Compound; System; Theory; Remark; Transition level above valence band of amorphous InGaZn4O7 (+4/0) [eV]; Transition level below conduction band of amorphous InGaZn4O7 (+4/0) [eV]; Transition level above valence band of amorphous HfO2 (+4/0) [eV]; Transition level below conduction band of amorphous HfO2 (+4/0) [eV]
C interstitial near the amorphous HfO2/amorphous InGaZn4O7 interface; 1.1 Å into the amorphous InGaZn4O7 from interface 2, bonded to 3 O at charge +4, bonded to 1 In + 2 O at charge 0; HSE; "one site in one model; one charge is only metastable; the glass itself may hold the carrier; includes a wider rearrangement of the stack; the defect moves or rebonds away from this site; not converged with the cell's size; an unsure charge correction; its depth differs with its charge; this method missed its lab check"; 3.21; -0.73; 3.23; 2.33